Calculated properties

RPBE-D3//r2SCAN+rVV10 run on MeOH adsorbed on hydroxylated wurtzite ZnO(0001), with 5.6 bridging OH per nm², coverage 0.92 per nm², intact (remark: not checked against measurements; the slab has an unscreened polarization field; a bond of the surface opens) finished: E_ads (negative for stable adsorption) = -1.24 eV
DFT-PBEsol run on diamond cubic Si (space group Fd-3m), interstitial Hf, in the lowest form on its migration path (remark: the same calculation in r2SCAN missed its lab check) finished: minimum principal component of the elastic dipole tensor for q = 0 (positive = expansive) = 5.4 eV, median of the three elastic dipole tensor eigenvalues for the defect with charge 0 (positive when the crystal tends to expand) = 5.4 eV, highest principal component of the elastic dipole tensor, P_max (charge state 0, positive for expansion of the host) = 5.7 eV
DFT-r2SCAN run on amorphous oxide with a metal composition of In:Ga:Zn = 1:1:2, O atom (bonded to 1 In, 1 Ga and 1 Zn at 1.82 to 2.03 Å), defect-free, quenched sample 2 (remark: such values missed their lab check; a learned potential made the glass) finished: C_Q(¹⁷O) = 4.68 MHz, electric-field-gradient (EFG) asymmetry η = 0.35
PBE0-D3(BJ) run on gaseous NbF5(OMe2) finished: smallest Nb-F interatomic distance, central atom to ligand = 1.833 angstrom, longest Nb–F coordination distance at the Nb center = 1.872 angstrom, r(Nb-O) between the central atom and the ligand = 2.263 angstrom, intrinsic atomic orbital (IAO) charge of the central Nb atom = 2.17 e, q(Nb) of the central atom from Bader analysis = 3.15 e
r2SCAN-D4//ωB97X-D3(BJ) run on gas-phase adduct of RhCl(PF3)2 with N2H4 preceding protonolysis to Rh(NH2NH)(PF3)2 and HCl, singlet (remark: not checked against measurements) finished: 298 K enthalpy referenced to the isolated reactants = -158.0 kJ mol⁻¹
HSE06-D3(BJ)//r2SCAN+rVV10 run on 4H-SiC (11-20) surface with the remaining sites H-covered, reaction BH2* → BH* + H* (decomposition of an adsorbed fragment; the group's H moves to a surface C atom that is bonded to its site) at two bonded surface atoms (Si-BH2 and bare C), 1.07 nm² cell (remark: not checked against measurements; other bonds change too; the initial surface has a lower form; the surface rearranged as it relaxed) finished: reaction energy = -0.10 eV
DFT-r2SCAN run on amorphous ternary oxide containing indium and gallium in a mole ratio of 1 to 1, Ga atom (bonded to 5 O; to 4 O without the defect; 2.78 Å from the defect) at an O vacancy (charge +2; the missing O was bonded to 2 In and 1 Ga; nearest metals In at 2.2 Å, In at 2.4 Å, Ga at 2.8 Å, Ga at 3.1 Å and Ga at 3.4 Å) (remark: such values missed their lab check; a learned potential made the glass; includes a lasting rearrangement of the glass; the sign means little, as η is near 1) finished: ⁷¹Ga QCC (C_Q) = -20.5 MHz, electric-field-gradient (EFG) asymmetry η = 0.98
DFT-r2SCAN run on amorphous oxide with a metal composition of In:Ga:Zn = 1:4:1, O atom (neighbours Ga at 1.83 Å (which has 5 O), Ga at 1.90 Å (3 O), Ga at 1.92 Å (5 O); 2.64 Å from the defect) at an O vacancy holding one H (charge -1; as H on metal; the missing O was bonded to 1 In and 2 Ga; nearest metals Ga at 1.4 Å, In at 1.9 Å, Ga at 2.1 Å, In at 3.4 Å and Ga at 3.5 Å) (remark: such values missed their lab check; a learned potential made the glass; metals trap two of the electrons, and in HSE06 such forms are almost never as stable as charge +1) finished: C_Q(¹⁷O) = 5.34 MHz, electric-field-gradient (EFG) asymmetry η = 0.30
r2SCAN+rVV10 run on single Sn atom on free-standing monolayer 1H-MoS2 doped with O at both S sites of one column, at the transition state for passing through finished: ΔE_def(sheet) = 7.44 eV
ωB97M-V/SMD//B3LYP-D4 run on HF2⁻-mediated Si–N bond breaking in the Si(NH2)3-NHSiH3 cluster model of silicon nitride in water, 3 further explicit waters, etchant at 1 mol/L, associative path (remark: this method missed its lab check) finished: electronic energy of the third intermediate (an adduct) with respect to the isolated reactants = -68.5 kJ mol⁻¹, electronic energy of the fourth transition state (Si–N bond breaking) with respect to the isolated reactants = -57.3 kJ mol⁻¹, electronic energy change from the isolated reactants to the product complex = -102.4 kJ mol⁻¹
CCSD(T)//ωB97X-D3(BJ) run on gas-phase dissociative ionization e⁻ + ZnH(SMe) → Zn(SMe)⁺ + H + 2 e⁻ (remark: not checked against measurements) finished: reaction threshold energy from thermochemistry at 0 K = 11.10 eV
r2SCAN+rVV10 run on 4-layer stack of H-MoTe2 in AbA BcB CaC AbA stacking, sites lettered from the bottom, anions in capitals, doped by two symmetric gates, carriers at 300 K, atoms held fixed (remark: not checked against measurements; rough if the carriers fill a light pocket) finished: Fermi level relative to the valence band maximum at a hole density of 3×10¹³ cm⁻² = -1 meV, Fermi level relative to the valence band maximum at a hole density of 1×10¹³ cm⁻² = 24 meV, Fermi level relative to the valence band maximum at a hole density of 0.3×10¹³ cm⁻² = 58 meV, Fermi energy measured from the conduction band edge at a sheet electron density of 0.3×10¹³ cm⁻² = -82 meV, Fermi energy measured from the conduction band edge at a sheet electron density of 1×10¹³ cm⁻² = -49 meV, Fermi energy measured from the conduction band edge at a sheet electron density of 3×10¹³ cm⁻² = -14 meV
r2SCAN-D4//ωB97X-D3(BJ) run on gas-phase dissociative electron attachment e⁻ + GaH(OMe) → Ga(OMe) + H⁻ (remark: not checked against measurements) finished: reaction threshold energy from thermochemistry at 0 K = 0.51 eV
RPBE ΔSCF on r2SCAN+rVV10 geometries run on Ir(111), with a quarter layer of O in fcc hollows (2×2), Cl atom (bonded to W; Cl-W 2.31 Å) of intact adsorbed WCl5, coverage 0.98 per nm² (remark: its lab check passed, but had no case like this; a bond of the surface opens) finished: Cl 2p3/2 core-level binding energy relative to EF (calibrated against one experimental peak) = 197.88 eV
LAK + Boltzmann transport with a constant relaxation time run on TaNiP (space group Pnma), r2SCAN structure, axes b < a < c (remark: the same calculation in r2SCAN missed its lab check on Hall coefficients for a constant mean free path) finished: ordinary Hall effect (OHE) coefficient in a weak a-axis magnetic field at 295 K (negative for electrons) = 6.32 ×10⁻¹⁰ m³/C, weak-field ordinary Hall coefficient at 295 K with the magnetic field along the b axis = 31.7 ×10⁻¹⁰ m³/C, ordinary Hall coefficient R0 in the low-field limit (T = 295 K, H ∥ c, negative for electrons) = -14.1 ×10⁻¹⁰ m³/C, orientation-averaged normal Hall coefficient at 295 K (low field, negative for n-type conduction) = 7.97 ×10⁻¹⁰ m³/C
ωB97M-V//ωB97X-D3(BJ) run on gas-phase dissociation BH3(PMe3)⁺ → BH3⁺ + PMe3 (remark: not checked against measurements) finished: reaction energy for dissociation at 0 K = 4.77 eV